First-principles data

At the HISS level, VMoF6 (R-3) (remark: doubtful) shows an effective mass of electrons of 5.79 m0.
According to HSE12s, monoclinic ordered Sr0.25Ca0.75Ge (Cm, monoclinic) (+2% strain applied along the [100] axis) has a calculated electronic band gap of 0.00 eV.
At the OFR2 level, trigonal SnMo3S7Te (P3m1, trigonal) (ε = +1% along [1-100], all other strain components zero) shows a DOS within ~0.4 eV of EF of 0.093 states/eV per atom.
According to HSE06, orthorhombic Co2MnLu2 (Immm, orthorhombic) (remark: doubtful: it relaxed to a cell whose proportions differ from the given one's by over 8%) has a volume of 19.9 Å3/atom.
At the LDA level, BClBrI (P21/m) shows a lowest Γ-point phonon frequency excluding acoustic modes (imaginary reported as negative) of 25.43 cm⁻¹.
At the AM05 level, orthorhombic IrPtMo5Nb (Pmm2, orthorhombic) shows a DOS within ~0.2 eV of EF of 1.201 states/eV per atom.
According to LDA, rhombohedral V2ZrC2 (R-3m, rhombohedral) has a DOS within ~0.2 eV of EF of 0.454 states/eV per atom.
According to PBEsol, hexagonal GaTa4SiN2 (P-6m2, hexagonal) (using the V4GaSiN2 cell parameters) has a calculated electronic band gap of 0.00 eV.
At the PBEsol level, LaN2 (C2/c) shows a volume of 14.2 Å3/atom.
At the MS0 level, hexagonal CuLuO2 (P63/mmc, hexagonal) (biaxially strained by -1% in the (10-10) plane) shows a calculated electronic band gap of 2.68 eV.
At the HISS level, tetragonal BiGaPt2Zr2 (I-42d, tetragonal) shows a calculated electronic band gap of 1.27 eV.
According to PBEsol, hexagonal HfSiC2 (P63mc, hexagonal) (at a pressure of 7.5 GPa) has a lowest Γ-point phonon frequency excluding acoustic modes (imaginary reported as negative) of 36.66 cm⁻¹.
At the PET-OMAD-S (machine-learned potential) level, trigonal Ga2BAs3 (P3m1, trigonal) (remark: without LO-TO splitting) shows a highest optical phonon frequency at Γ of 621 cm⁻¹.
According to r2SCAN, rhombohedral Pt2Ti2GeSi (R3m, rhombohedral) has a length of lattice vector a of 4.176 Å, a length of lattice vector c of 40.95 Å, a ρ_calc of 9.451 g/cm³, a mean nearest-neighbor separation of 2.543 Å, a shortest bond length from Ge to its first coordination sphere of 2.564 Å and a longest Ge–neighbour distance in the first coordination sphere of 2.593 Å.
At the r2SCAN level, trigonal ordered Sn0.5Ge0.25Si0.25 (P3m1, trigonal) (biaxially strained by -0.75% in the (11-20) plane) shows a calculated electronic band gap of 0.00 eV.
At the PET-OMat-S (machine-learned potential) level, trigonal NiRu2 (P-3m1, trigonal) shows a volume of 13.0 Å3/atom.
At the HSE06 level, orthorhombic TiMg (Cmme, orthorhombic) shows a DOS within ~0.2 eV of EF of 0.375 states/eV per atom and an average Fermi velocity of 3.731 10⁵ m/s.
At the SevenNet-0 (machine-learned potential) level, rhombohedral Mg3Ba2Ge (R-3m, rhombohedral) shows a lowest Γ-point phonon frequency excluding acoustic modes (imaginary reported as negative) of 43.18 cm⁻¹.
According to r2SCAN, rhombohedral AgCu3SnMg (R3m, rhombohedral) has a volume of 15.5 Å3/atom.
According to PBEsol, monoclinic K3Cs5S2Se2 (Cm, monoclinic) has a volume of 41.6 Å3/atom.
At the PBEsol level, monoclinic TiTa2ZrSi2 (Cm, monoclinic) shows a transverse acoustic velocity vT in polycrystalline form of 3.570 km/s and a Debye temperature ΘD from the average sound velocity of 464.1 K.
At the SOGGA level, orthorhombic TiW2Ta (Imm2, orthorhombic) shows a calculated electronic band gap of 0.00 eV.
According to PBEsol, monoclinic CuBSSe (Cc, monoclinic) has a ΔEf of -0.27 eV/atom.
At the r2SCAN level, tetragonal CuAgSrGe2 (I-4m2, tetragonal) shows a ρ_calc of 6.707 g/cm³, a mean nearest-neighbor separation of 2.703 Å, a length of lattice vector a of 4.368 Å, a length of lattice vector c of 10.49 Å and an average distance from the Ag site to its 4 nearest neighbors of 2.576 Å.